Relaxed structures from a DFT study of an O vacancy near the interface of amorphous La2O3 on amorphous SiO2

They can include metastable forms and reference structures, such as a clean host or a free molecule. Learned potentials proposed many of the starting structures, and made any amorphous part.

A periodic cell (La36O123Si35, charge +1, net moment 1 μB), relaxed in r2SCAN:
194
Lattice="11 0 0 0 11 0 0 0 26.0342" pbc="T T T"
Si 1.312 3.915 0.05
La 4.866 10.421 0.09
O 5.681 8.08 0.183
O 0.92 8.218 0.307
La 1.291 0.87 0.447
O 7.36 10.825 0.626
O 9.945 0.36 0.816
La 8.668 2.999 0.779
O 0.062 3.256 0.841
O 2.674 3.376 0.828
La 10.267 6.484 0.902
O 2.967 10.448 1.083
La 2.763 7.013 1.372
O 6.079 3.272 1.557
O 8.756 4.976 2.191
La 7.227 8.965 2.487
O 5.335 10.521 2.458
O 0.858 6.096 2.582
O 9.5 8.287 2.567
O 8.584 2.032 2.844
O 1.272 0.951 2.906
La 6.462 5.295 2.853
O 4.095 5.72 2.893
La 10.044 0.037 3.285
La 2.72 3.807 3.326
La 6.335 1.494 3.442
O 2.685 8.27 3.385
La 3.074 10.597 3.484
O 4.066 2.194 4.097
O 6.391 7.469 4.054
La 9.643 3.894 4.209
La 0.2 7.568 4.218
O 7.899 10.258 4.356
O 6.982 4.014 4.599
O 1.001 3.639 4.881
O 0.373 9.856 4.886
O 10.104 1.643 5.043
La 4.009 7.139 4.953
O 3.593 4.91 5.588
O 10.016 5.773 5.634
O 6.288 1.372 5.786
La 1.228 1.488 5.801
O 3.018 10.685 5.989
O 1.814 7.336 6.087
La 7.415 8.521 6.093
La 5.322 3.447 6.204
La 8.457 0.987 6.48
La 1.446 5.104 6.765
O 5.261 8.159 6.869
La 1.327 9.414 7.066
O 8.744 3.072 7.599
O 10.595 0.131 7.728
O 1.512 2.761 7.741
O 7.387 10.281 7.664
La 4.871 10.56 7.678
La 8.813 5.58 7.767
O 8.879 7.901 7.812
O 6.274 4.931 8.086
O 5.017 2.005 8.315
O 10.926 5.213 8.611
O 2.821 9.903 8.671
O 2.922 5.402 8.855
La 4.862 6.79 9.038
La 10.576 2.787 9.207
La 9.313 9.787 9.181
La 7.022 2.942 9.281
La 3.181 2.955 9.399
O 5.212 9.112 9.828
O 8.88 1.317 10.06
O 8.6 4.499 10.145
La 1.181 6.082 10.437
O 0.157 8.535 10.548
O 1.166 3.672 10.755
O 2.653 1.22 10.935
La 2.882 9.807 10.889
O 6.167 6.56 11.148
O 3.219 7.269 11.155
O 8.534 9.777 11.468
O 6.551 2.418 11.603
O 4.19 3.814 11.572
La 6.392 8.832 11.712
La 8.075 5.336 12.127
La 8.523 1.105 12.244
O 4.873 10.55 12.421
Si 5.417 3.187 12.453
La 2.015 2.58 12.589
O 10.67 6.221 12.639
La 10.328 8.726 12.686
La 4.274 6.099 12.793
O 0.006 1.458 13.027
O 1.597 9.737 13.091
O 8.882 3.33 13.242
O 6.042 4.451 13.239
O 1.954 5.032 13.261
O 4.658 2.088 13.436
O 8.241 7.552 13.48
Si 4.799 0.477 13.709
Si 0.569 5.615 13.846
O 5.716 7.714 13.964
O 9.543 10.671 14.099
O 3.434 0.18 14.538
Si 10.64 0.783 14.461
Si 2.111 10.225 14.525
O 6.213 0.304 14.562
Si 9.472 3.468 14.719
O 10.724 4.522 14.733
Si 7.16 7.71 14.68
O 0.93 6.866 14.896
O 0.955 0.161 15.227
O 9.996 2.044 15.35
O 3.501 6.355 15.4
O 2.526 8.909 15.396
O 7.414 9.108 15.524
O 8.237 4.008 15.663
Si 2.214 7.375 15.732
O 7.372 6.52 15.805
Si 6.781 10.536 15.875
O 5.56 4.668 16.133
Si 7.16 5.013 16.315
O 7.88 0.524 16.64
Si 4.176 5.381 16.56
O 3.012 4.301 16.918
O 5.529 10.351 16.881
O 2.088 7.318 17.351
O 0.856 2.885 17.658
O 4.468 6.343 17.832
Si 8.681 0.954 17.942
O 7.446 4.799 17.935
O 10.284 0.635 18.001
Si 2.267 3.572 18.149
O 9.153 2.656 18.33
Si 3.355 7.409 18.375
O 3.992 8.877 18.446
Si 5.191 9.938 18.397
Si 10.82 2.074 18.56
O 3.259 2.404 18.64
Si 8.515 4.187 18.966
O 6.549 9.326 19.077
O 4.749 0.272 19.194
O 7.905 0.549 19.278
O 1.814 4.592 19.326
Si 3.683 1.321 19.765
O 2.873 6.942 19.817
Si 7.589 10.127 20.027
O 0.264 2.095 20.104
O 2.355 0.528 20.245
O 9.011 9.387 20.242
O 7.859 3.821 20.379
Si 2.429 5.548 20.493
O 4.351 2.144 20.981
O 3.733 4.765 21.019
Si 1.068 1.026 21.101
O 0.237 8.231 21.187
O 0.02 10.841 21.279
Si 10.206 9.459 21.364
O 6.825 10.435 21.401
O 1.407 5.96 21.685
Si 4.382 3.532 21.813
Si 7.494 3.723 21.968
O 5.901 3.9 22.148
Si 1.26 7.507 22.229
O 2.773 8.128 22.184
O 1.624 1.688 22.454
O 7.947 2.255 22.489
O 8.189 4.909 22.785
O 9.483 9.429 22.786
O 4.681 9.718 22.921
Si 6.226 10.163 22.86
O 3.577 3.337 23.203
Si 3.805 8.418 23.377
O 7.08 9.039 23.637
O 6.27 0.55 23.694
O 4.834 7.235 23.738
O 0.765 7.778 23.737
Si 2.456 2.243 23.758
Si 7.492 1.626 23.927
O 8.873 7.117 23.928
Si 8.644 8.693 23.927
Si 8.241 5.647 24.238
O 8.733 0.822 24.597
O 1.358 3.058 24.635
O 0.879 10.359 24.702
O 3.307 1.325 24.768
O 2.997 8.742 24.757
O 6.958 2.758 24.902
O 6.75 5.894 24.866
Si 1.289 8.854 24.919
Si 5.447 6.824 25.215
O 9.138 4.934 25.325
O 9.048 9.259 25.384
La 4.83 3.515 25.752
O 1.295 5.493 25.927
O 4.438 5.791 25.931
Si 8.783 10.799 25.907

A periodic cell (La36O123Si35, charge +1, net moment 1 μB), relaxed in r2SCAN:
194
Lattice="11 0 0 0 11 0 0 0 26.0342" pbc="T T T"
Si 1.35 3.915 0.021
La 4.882 10.426 0.088
O 5.716 8.076 0.223
O 0.951 8.225 0.344
La 1.313 0.884 0.447
O 7.376 10.848 0.606
O 9.958 0.396 0.811
La 8.691 2.994 0.765
O 0.093 3.253 0.799
O 2.701 3.367 0.814
La 10.299 6.473 0.901
O 2.99 10.468 1.087
La 2.792 7.007 1.381
O 6.108 3.263 1.53
O 8.776 4.973 2.181
O 5.356 10.524 2.45
La 7.244 8.964 2.475
O 0.883 6.085 2.584
O 9.515 8.28 2.562
O 8.6 2.039 2.837
La 6.47 5.297 2.829
O 1.288 0.963 2.911
O 4.107 5.709 2.906
La 10.055 0.045 3.281
La 2.713 3.804 3.319
La 6.35 1.499 3.428
O 2.708 8.274 3.385
La 3.092 10.604 3.485
O 6.404 7.471 4.04
O 4.081 2.206 4.084
La 9.637 3.899 4.211
La 0.208 7.57 4.209
O 7.911 10.265 4.347
O 6.984 4.019 4.58
O 0.997 3.641 4.879
O 0.377 9.857 4.879
O 10.102 1.645 5.04
La 4.018 7.135 4.955
O 3.584 4.908 5.595
O 10.019 5.784 5.631
O 6.288 1.377 5.772
La 1.223 1.491 5.803
O 3.014 10.696 5.986
O 1.819 7.342 6.083
La 7.416 8.535 6.081
La 5.319 3.448 6.187
La 8.45 1 6.476
La 1.441 5.11 6.761
O 5.262 8.168 6.858
La 1.318 9.416 7.056
O 8.733 3.092 7.592
O 10.592 0.154 7.721
O 1.506 2.772 7.739
O 7.382 10.292 7.659
La 4.862 10.56 7.68
La 8.809 5.599 7.76
O 8.89 7.921 7.795
O 6.267 4.949 8.078
O 5.01 2.018 8.309
O 10.915 5.223 8.608
O 2.804 9.91 8.664
O 2.907 5.409 8.858
La 4.847 6.794 9.031
La 10.569 2.796 9.194
La 9.306 9.808 9.17
La 7.01 2.968 9.274
La 3.17 2.958 9.396
O 5.195 9.114 9.803
O 8.87 1.342 10.053
O 8.581 4.527 10.152
La 1.167 6.084 10.439
O 0.158 8.57 10.541
O 1.143 3.686 10.754
O 2.613 1.228 10.927
La 2.817 9.807 10.882
O 6.141 6.571 11.15
O 3.193 7.283 11.156
O 8.505 9.804 11.444
O 6.533 2.445 11.602
O 4.17 3.836 11.559
La 6.359 8.855 11.69
La 8.046 5.343 12.134
La 8.507 1.128 12.236
Si 5.388 3.204 12.447
O 4.799 10.544 12.407
La 1.99 2.594 12.587
O 10.654 6.241 12.661
La 10.294 8.745 12.671
La 4.25 6.119 12.797
O 0 1.46 13.054
O 1.544 9.725 13.101
O 8.861 3.339 13.265
O 6.003 4.459 13.255
O 1.94 5.044 13.265
O 4.613 2.095 13.408
O 8.205 7.594 13.425
Si 4.723 0.483 13.686
Si 0.557 5.625 13.86
O 5.689 7.744 13.953
O 9.488 10.691 14.082
O 3.345 0.222 14.508
Si 10.598 0.78 14.475
Si 2.057 10.218 14.532
O 6.114 0.296 14.56
Si 7.144 7.753 14.64
Si 9.46 3.471 14.74
O 10.714 4.522 14.739
O 0.936 6.859 14.922
O 0.881 0.112 15.26
O 9.97 2.04 15.37
O 3.516 6.367 15.441
O 2.526 8.914 15.394
O 7.399 9.146 15.487
O 8.224 4.013 15.69
O 7.407 6.564 15.748
Si 2.217 7.382 15.752
Si 6.677 10.521 15.866
O 5.605 4.731 16.229
Si 7.208 5.09 16.328
Si 4.19 5.41 16.616
O 7.682 0.555 16.696
O 5.42 10.233 16.847
O 3.027 4.329 16.973
O 2.074 7.344 17.37
O 0.775 3.012 17.686
O 7.65 5.016 17.938
O 4.452 6.377 17.891
Si 7.856 1.339 18.066
Si 2.243 3.57 18.166
O 9.147 2.554 18.317
O 6.794 2.539 18.373
Si 3.311 7.415 18.427
Si 5.172 9.893 18.4
Si 10.82 2.024 18.542
O 3.186 2.323 18.561
O 3.948 8.878 18.561
Si 7.843 3.712 18.826
O 6.572 9.296 19.008
O 4.795 0.271 19.161
O 8.09 0.404 19.326
O 1.863 4.528 19.416
Si 3.689 1.303 19.71
O 2.795 6.931 19.848
Si 7.647 9.99 20.006
O 0.265 2.054 20.11
O 2.396 0.49 20.247
O 9.041 9.22 20.264
O 8.009 3.955 20.38
Si 2.454 5.524 20.552
O 4.363 2.183 20.881
O 3.815 4.82 21.049
Si 1.088 0.977 21.083
O 0.277 8.159 21.235
O 0.054 10.767 21.228
Si 10.242 9.385 21.372
O 6.843 10.29 21.363
Si 4.433 3.527 21.772
O 1.458 5.906 21.776
Si 7.568 3.756 21.952
O 5.966 3.863 22.075
O 2.812 8.094 22.228
Si 1.303 7.462 22.288
O 1.643 1.634 22.447
O 8.041 2.29 22.457
O 8.205 4.949 22.796
O 9.524 9.421 22.798
Si 6.268 10.134 22.847
O 4.718 9.705 22.959
O 3.635 3.284 23.157
Si 3.845 8.403 23.414
O 6.331 0.568 23.592
Si 2.494 2.215 23.729
O 7.12 9.045 23.676
O 4.879 7.226 23.777
O 0.803 7.761 23.787
Si 7.543 1.638 23.878
O 8.919 7.125 23.977
Si 8.687 8.701 23.951
Si 8.28 5.654 24.26
O 8.766 0.829 24.576
O 1.418 3.069 24.6
O 0.916 10.353 24.718
O 3.34 1.309 24.757
O 3.035 8.732 24.794
O 6.985 2.76 24.855
O 6.799 5.897 24.91
Si 1.325 8.851 24.953
O 9.185 4.918 25.32
Si 5.49 6.82 25.255
O 9.092 9.279 25.402
La 4.857 3.501 25.734
O 1.337 5.495 25.917
Si 8.804 10.821 25.899
O 4.487 5.779 25.965

A periodic cell (La36O123Si35, charge -2), relaxed in r2SCAN:
194
Lattice="11 0 0 0 11 0 0 0 26.0342" pbc="T T T"
Si 1.364 3.974 0.046
La 4.897 10.463 0.147
O 5.673 8.105 0.264
O 0.924 8.285 0.377
La 1.323 0.952 0.472
O 7.388 10.85 0.613
O 9.965 0.449 0.815
La 8.715 3.054 0.815
O 0.101 3.308 0.803
O 2.7 3.39 0.834
La 10.302 6.526 0.999
O 2.998 10.56 1.104
La 2.81 7.087 1.443
O 6.108 3.298 1.494
O 8.786 4.955 2.256
O 9.435 8.251 2.526
O 5.373 10.619 2.465
La 7.194 9.018 2.604
O 0.878 6.271 2.691
La 6.431 5.368 2.776
O 1.25 1.031 2.887
O 8.563 2.04 2.852
O 4.058 5.664 2.9
La 10.083 0.039 3.274
O 3.13 8.386 3.304
La 6.299 1.626 3.395
La 2.607 3.828 3.385
La 3.076 10.673 3.549
O 3.998 2.194 4.099
O 6.404 7.44 4.051
La 9.41 3.831 4.415
La 10.88 7.512 4.383
O 6.809 4.015 4.471
O 8.018 10.095 4.512
O 0.457 9.806 4.728
O 0.846 3.73 4.95
O 10.071 1.557 5.031
La 4.031 7.128 4.972
O 3.564 4.848 5.574
O 9.457 5.908 5.577
O 6.451 1.46 5.689
La 1.197 1.464 5.872
O 1.753 7.275 5.95
O 2.978 10.716 6.011
La 5.287 3.395 6.202
La 7.587 8.336 6.182
La 8.49 0.817 6.508
La 1.545 5.088 6.825
O 5.279 8.052 6.866
La 1.139 9.308 7.038
O 9.741 8.354 7.256
O 8.81 3.097 7.452
O 10.765 0.38 7.665
O 1.62 2.786 7.719
O 7.385 10.113 7.675
La 4.801 10.339 7.708
La 8.831 5.606 7.906
O 6.259 4.785 8.062
O 5.025 1.864 8.257
O 10.934 5.201 8.578
O 2.749 9.577 8.595
O 2.946 5.321 8.837
La 4.923 6.707 9.031
La 10.608 2.682 9.099
La 7.065 2.805 9.172
La 9.395 9.697 9.215
La 3.252 2.873 9.389
O 5.118 9.031 9.8
O 8.892 1.247 9.933
O 8.632 4.303 10.087
La 1.185 5.966 10.473
O 0.265 8.772 10.521
O 1.18 3.59 10.713
La 2.76 9.653 10.842
O 2.647 1.12 10.855
O 5.981 6.423 11.191
O 3.094 7.179 11.196
O 6.544 2.382 11.518
O 4.168 3.74 11.549
O 8.537 9.881 11.481
La 6.457 8.742 11.583
La 8.052 5.346 11.976
La 8.564 1.129 12.178
Si 5.419 3.125 12.407
O 4.89 10.434 12.385
La 2.042 2.478 12.539
O 10.756 6.203 12.649
La 10.276 8.697 12.623
La 4.272 6.036 12.807
O 0.027 1.392 12.982
O 1.569 9.623 13.108
O 8.906 3.376 13.194
O 6.023 4.366 13.232
O 1.977 4.908 13.285
O 4.662 1.991 13.353
O 8.225 7.524 13.396
Si 4.787 0.382 13.65
Si 0.618 5.559 13.859
O 5.711 7.667 13.903
O 9.524 10.644 14.056
Si 10.623 0.747 14.426
O 3.391 0.139 14.458
Si 2.084 10.165 14.514
O 6.145 0.247 14.578
Si 7.156 7.678 14.603
Si 9.472 3.473 14.684
O 10.733 4.512 14.748
O 1.031 6.786 14.916
O 0.928 0.11 15.206
O 9.982 2.026 15.262
O 2.539 8.889 15.434
O 3.615 6.371 15.485
O 7.381 9.061 15.456
O 8.264 4.002 15.66
O 7.439 6.527 15.734
Si 2.277 7.342 15.761
Si 6.739 10.463 15.868
O 5.702 4.73 16.379
Si 7.327 5.08 16.407
O 7.843 0.368 16.645
Si 4.285 5.434 16.684
O 5.493 10.249 16.893
O 3.091 4.382 17.023
O 2.084 7.288 17.379
O 0.768 3.175 17.755
O 4.496 6.437 17.946
Si 8.299 1.129 17.979
O 7.899 5.112 17.957
O 9.911 1.323 18.102
O 7.609 2.588 18.146
Si 2.258 3.633 18.19
Si 3.318 7.457 18.427
Si 5.144 9.922 18.422
O 3.172 2.347 18.531
O 3.865 8.955 18.485
Si 10.567 2.678 18.755
Si 8.424 3.836 18.84
O 6.439 9.2 19.128
O 4.729 0.285 19.199
O 7.827 0.36 19.312
O 1.966 4.593 19.473
Si 3.638 1.351 19.708
O 2.83 7.027 19.88
Si 7.547 9.97 20.037
O 0.27 2.297 20.201
O 2.324 0.59 20.266
O 8.987 9.254 20.283
O 7.984 4.03 20.394
Si 2.505 5.622 20.594
O 4.313 2.279 20.851
Si 1.012 1.126 21.074
O 3.863 4.951 21.142
O 0.289 8.312 21.247
O 10.948 10.922 21.184
Si 10.201 9.505 21.36
O 6.796 10.265 21.428
Si 4.439 3.59 21.782
O 1.459 6.024 21.776
Si 7.581 3.801 21.939
O 5.974 3.856 22.124
Si 1.294 7.577 22.295
O 2.809 8.201 22.264
O 1.596 1.684 22.482
O 8.074 2.343 22.478
O 8.191 4.984 22.83
O 9.498 9.51 22.798
Si 6.256 10.192 22.92
O 4.705 9.782 23.084
O 3.616 3.331 23.15
Si 3.828 8.465 23.475
O 6.332 0.65 23.61
Si 2.471 2.277 23.733
O 4.861 7.276 23.802
O 0.784 7.83 23.799
O 7.117 9.122 23.766
Si 7.564 1.703 23.895
O 8.907 7.186 23.925
Si 8.695 8.763 23.961
Si 8.282 5.719 24.273
O 8.768 0.861 24.587
O 1.424 3.167 24.605
O 0.923 10.407 24.731
O 3.322 1.379 24.761
O 7.016 2.82 24.881
O 6.804 5.979 24.925
O 3.011 8.751 24.853
Si 1.302 8.902 24.989
Si 5.475 6.86 25.28
O 9.183 5.012 25.357
O 9.144 9.322 25.402
La 4.843 3.519 25.726
Si 8.815 10.854 25.913
O 1.353 5.554 25.989
O 4.487 5.796 25.975

A periodic cell (La36O123Si35, charge -2), relaxed in r2SCAN:
194
Lattice="11 0 0 0 11 0 0 0 26.0342" pbc="T T T"
O 4.556 5.77 0.032
La 4.892 10.45 0.028
Si 1.374 3.866 0.069
O 5.722 8.089 0.277
O 0.923 8.157 0.304
La 1.338 0.834 0.45
O 7.416 10.788 0.594
O 9.978 0.383 0.831
La 8.721 2.963 0.754
O 2.749 3.351 0.838
O 0.125 3.274 0.923
La 10.312 6.42 0.857
O 3.015 10.404 1.091
La 2.794 7.04 1.368
O 6.064 3.278 1.533
O 8.777 4.974 2.173
O 5.38 10.58 2.442
La 7.234 8.995 2.466
O 0.891 6.103 2.567
O 9.509 8.307 2.578
La 6.436 5.33 2.723
O 8.587 2.036 2.848
O 1.29 0.901 2.939
O 4.084 5.739 2.934
La 10.044 0.03 3.289
La 2.711 3.829 3.304
La 6.325 1.573 3.404
O 2.7 8.289 3.393
La 3.142 10.609 3.477
O 6.373 7.496 4.025
O 4.016 2.186 4.105
La 9.607 3.914 4.205
La 0.188 7.566 4.202
O 7.912 10.26 4.385
O 6.926 4.074 4.509
O 0.984 3.669 4.856
O 0.299 9.83 4.929
O 10.114 1.656 5.032
La 4.008 7.145 4.961
O 3.571 4.921 5.608
O 9.986 5.795 5.626
O 6.331 1.461 5.743
La 1.246 1.508 5.761
O 2.995 10.676 5.981
O 1.799 7.349 6.093
La 7.414 8.528 6.074
La 5.338 3.502 6.195
La 8.458 0.992 6.463
La 1.435 5.115 6.771
O 5.254 8.185 6.86
La 1.296 9.426 7.078
O 8.736 3.1 7.569
O 7.365 10.298 7.64
O 10.592 0.177 7.741
O 1.5 2.771 7.711
La 4.851 10.544 7.706
La 8.806 5.609 7.796
O 8.881 7.929 7.802
O 6.278 4.961 8.053
O 5.011 2.023 8.291
O 10.918 5.228 8.617
O 2.786 9.957 8.678
O 2.909 5.399 8.853
La 4.844 6.806 9.079
La 10.564 2.784 9.188
La 9.306 9.817 9.187
La 7.019 2.959 9.277
La 3.159 2.933 9.396
O 5.176 9.153 9.803
O 8.857 1.365 10.05
O 8.558 4.533 10.139
La 1.194 6.071 10.473
O 0.139 8.581 10.504
O 1.137 3.662 10.733
O 2.623 1.231 10.942
La 2.859 9.831 10.911
O 6.161 6.611 11.102
O 3.221 7.276 11.138
O 8.504 9.834 11.419
O 4.14 3.82 11.514
O 6.472 2.36 11.551
La 6.377 8.875 11.721
La 8.058 5.389 12.158
La 8.498 1.16 12.272
Si 5.363 3.178 12.389
O 4.85 10.572 12.448
La 1.975 2.608 12.615
O 10.626 6.268 12.622
La 10.294 8.77 12.671
La 4.264 6.112 12.846
O 0.008 1.444 12.991
O 6.019 4.454 13.117
O 1.923 5.113 13.141
O 1.576 9.723 13.067
O 8.838 3.381 13.22
O 4.586 2.117 13.394
O 8.182 7.665 13.367
Si 4.758 0.512 13.739
Si 0.549 5.648 13.814
O 5.691 7.729 13.894
O 9.512 10.685 14.011
Si 10.595 0.797 14.443
O 3.353 0.218 14.502
Si 2.064 10.218 14.517
O 6.135 0.396 14.618
O 10.767 4.479 14.626
Si 7.14 7.792 14.631
Si 9.434 3.516 14.723
O 0.902 6.876 14.878
O 0.88 0.12 15.199
O 9.915 2.051 15.249
O 3.45 6.342 15.37
O 2.498 8.9 15.363
O 7.337 9.208 15.404
O 8.268 4.166 15.632
O 7.456 6.625 15.697
Si 2.192 7.364 15.742
Si 6.74 10.609 15.944
O 5.612 4.838 15.951
Si 7.201 5.162 16.371
Si 4.227 5.393 16.547
O 7.846 0.456 16.737
O 3.144 4.26 16.901
O 5.452 10.332 16.891
O 2.064 7.339 17.354
O 0.932 2.968 17.697
O 4.485 6.459 17.736
O 7.335 5.144 17.952
Si 8.198 1.379 18.081
O 7.188 2.614 18.09
Si 2.367 3.481 18.124
O 9.762 1.68 18.176
Si 3.357 7.441 18.364
Si 5.19 9.93 18.432
O 3.339 2.25 18.532
O 3.931 8.929 18.459
Si 10.591 3.047 18.841
Si 6.589 3.947 18.973
O 6.544 9.231 19.031
O 4.816 0.221 19.322
O 7.824 0.473 19.395
O 2.174 4.524 19.37
Si 3.695 1.293 19.766
O 2.948 6.96 19.825
Si 7.604 10.023 19.986
O 0.454 2.281 20.217
O 9.038 9.294 20.231
O 2.404 0.474 20.297
O 7.634 3.935 20.374
Si 2.568 5.55 20.522
Si 1.079 1.086 21.044
O 4.253 2.196 21.004
O 0.352 8.307 21.174
O 10.989 10.897 21.228
O 3.838 4.933 21.298
Si 10.25 9.489 21.307
O 6.822 10.144 21.408
O 1.459 5.987 21.651
Si 4.397 3.543 21.866
Si 7.456 3.758 21.929
Si 1.333 7.519 22.189
O 2.872 8.105 22.24
O 5.886 3.754 22.432
O 1.657 1.508 22.54
O 8.046 2.334 22.521
O 8.118 4.961 22.807
O 9.547 9.375 22.761
Si 6.315 10.071 22.896
O 4.762 9.676 23.145
O 3.536 3.297 23.256
Si 3.87 8.351 23.459
O 6.398 0.512 23.636
O 0.821 7.767 23.715
O 7.169 8.986 23.744
Si 2.472 2.147 23.763
O 4.9 7.171 23.842
Si 7.579 1.627 23.89
Si 8.754 8.666 23.937
O 8.989 7.088 24.049
Si 8.299 5.622 24.253
O 8.822 0.832 24.596
O 1.373 2.928 24.714
O 3.373 1.281 24.819
O 3.03 8.646 24.835
O 0.949 10.319 24.759
Si 1.322 8.798 24.92
O 7.004 2.656 24.973
O 6.864 5.913 25.018
O 9.21 4.846 25.3
Si 5.534 6.815 25.317
O 9.18 9.271 25.381
La 4.877 3.496 25.622
O 1.368 5.444 25.915
Si 8.848 10.796 25.886

A periodic cell (La36O123Si35, charge +2), relaxed in r2SCAN:
194
Lattice="11 0 0 0 11 0 0 0 26.0342" pbc="T T T"
Si 1.319 3.937 0.034
La 4.847 10.432 0.107
O 5.651 8.097 0.162
O 0.919 8.242 0.303
La 1.28 0.885 0.455
O 7.34 10.862 0.63
O 9.933 0.377 0.816
La 8.663 3.017 0.796
O 0.057 3.243 0.773
O 2.664 3.392 0.836
La 10.271 6.51 0.932
O 2.946 10.442 1.089
La 2.763 7.032 1.375
O 6.111 3.289 1.561
O 8.769 4.979 2.215
La 7.223 8.975 2.497
O 5.324 10.523 2.466
O 0.866 6.105 2.597
O 9.502 8.302 2.575
O 8.589 2.039 2.849
O 1.266 0.966 2.9
La 6.482 5.297 2.9
O 4.112 5.728 2.875
La 10.047 0.04 3.288
La 2.724 3.827 3.336
O 2.681 8.275 3.393
La 6.34 1.487 3.455
La 3.061 10.599 3.489
O 4.085 2.219 4.096
O 6.402 7.476 4.063
La 9.65 3.892 4.23
La 0.206 7.574 4.236
O 7.894 10.269 4.352
O 7.001 4.004 4.634
O 1.008 3.639 4.893
O 0.388 9.868 4.887
O 10.109 1.642 5.049
La 4.012 7.149 4.954
O 3.601 4.921 5.583
O 10.027 5.777 5.645
O 6.27 1.351 5.801
La 1.229 1.49 5.808
O 3.03 10.686 5.984
O 1.822 7.342 6.099
La 7.415 8.521 6.103
La 5.313 3.436 6.209
La 8.455 0.985 6.478
La 1.454 5.105 6.771
O 5.264 8.151 6.869
La 1.336 9.425 7.067
O 8.748 3.061 7.605
O 10.591 0.134 7.733
O 1.523 2.758 7.749
O 7.394 10.282 7.674
La 4.873 10.572 7.663
La 8.815 5.572 7.763
O 8.868 7.893 7.824
O 6.275 4.92 8.093
O 5.016 2.001 8.327
O 10.928 5.202 8.611
O 2.818 9.947 8.67
O 2.923 5.388 8.862
La 4.863 6.77 9.015
La 10.58 2.774 9.203
La 9.313 9.785 9.178
La 7.023 2.931 9.279
La 3.182 2.945 9.411
O 5.201 9.086 9.817
O 8.881 1.308 10.072
O 8.615 4.486 10.141
La 1.168 6.07 10.431
O 0.16 8.522 10.555
O 1.167 3.665 10.768
La 2.876 9.797 10.879
O 2.657 1.213 10.955
O 6.156 6.529 11.147
O 3.2 7.264 11.158
O 8.533 9.767 11.475
O 6.577 2.46 11.622
O 4.197 3.81 11.608
La 6.387 8.812 11.678
La 8.069 5.304 12.108
La 8.522 1.087 12.242
O 4.875 10.538 12.396
Si 5.429 3.192 12.486
La 2.017 2.568 12.596
O 10.671 6.197 12.659
La 10.331 8.707 12.677
La 4.256 6.09 12.77
O 10.992 1.464 13.049
O 1.591 9.73 13.098
O 8.865 3.313 13.278
O 6.039 4.449 13.301
O 1.946 4.998 13.314
O 4.685 2.068 13.452
O 8.237 7.513 13.457
Si 4.803 0.454 13.689
Si 0.559 5.594 13.872
O 5.703 7.703 13.956
O 9.551 10.649 14.122
O 3.45 0.154 14.534
O 6.228 0.252 14.532
Si 10.646 0.764 14.47
Si 2.115 10.215 14.525
Si 7.153 7.676 14.64
Si 9.477 3.435 14.738
O 10.693 4.522 14.78
O 0.924 6.849 14.922
O 0.969 0.161 15.237
O 9.999 2.017 15.388
O 3.51 6.355 15.403
O 2.521 8.903 15.408
O 7.428 9.043 15.522
O 8.223 3.923 15.725
Si 2.213 7.369 15.738
O 7.363 6.466 15.767
Si 6.777 10.467 15.831
O 5.536 4.612 16.168
Si 7.124 4.968 16.233
O 7.908 0.442 16.597
Si 4.157 5.377 16.559
O 2.985 4.308 16.916
O 5.539 10.314 16.856
O 2.101 7.304 17.361
O 0.848 2.876 17.661
O 4.478 6.321 17.836
Si 8.71 0.834 17.885
O 7.44 4.802 17.936
O 10.31 0.618 17.994
Si 2.255 3.591 18.156
O 9.148 2.659 18.306
Si 3.367 7.393 18.382
Si 5.196 9.928 18.376
O 4.012 8.857 18.458
Si 10.874 2.028 18.577
O 3.251 2.43 18.652
Si 8.182 3.84 18.897
O 4.747 0.284 19.134
O 6.565 9.351 19.069
O 7.915 0.577 19.243
O 1.76 4.606 19.319
Si 3.692 1.319 19.747
O 2.888 6.921 19.824
Si 7.585 10.153 20.034
O 0.259 2.076 20.121
O 2.362 0.531 20.226
O 9.02 9.443 20.234
O 8.062 3.888 20.428
Si 2.401 5.544 20.498
O 4.4 2.122 20.952
O 3.679 4.711 21.005
Si 1.101 1.015 21.129
O 0.204 8.227 21.186
O 0.05 10.839 21.306
Si 10.203 9.473 21.38
O 6.817 10.495 21.388
O 1.384 5.969 21.685
Si 4.406 3.515 21.781
Si 7.522 3.746 22.029
O 5.939 3.956 21.969
Si 1.24 7.518 22.233
O 2.746 8.149 22.162
O 1.684 1.704 22.449
O 7.94 2.258 22.473
O 8.208 4.93 22.819
O 9.457 9.461 22.784
Si 6.2 10.199 22.845
O 4.658 9.747 22.861
O 3.688 3.293 23.205
Si 3.786 8.452 23.349
O 7.056 9.077 23.617
O 6.243 0.585 23.68
O 4.82 7.272 23.704
O 0.748 7.798 23.736
Si 2.511 2.253 23.769
Si 7.472 1.643 23.931
O 8.844 7.152 23.915
Si 8.616 8.728 23.928
Si 8.224 5.692 24.271
O 8.711 0.844 24.598
O 1.424 3.122 24.595
O 2.985 8.782 24.729
O 0.859 10.383 24.689
O 3.318 1.322 24.794
O 6.715 5.916 24.843
O 6.947 2.818 24.853
Si 1.279 8.88 24.915
Si 5.41 6.849 25.19
O 9.113 4.989 25.363
O 9.015 9.284 25.386
La 4.827 3.545 25.801
O 1.285 5.516 25.938
O 4.392 5.813 25.883
Si 8.762 10.824 25.916
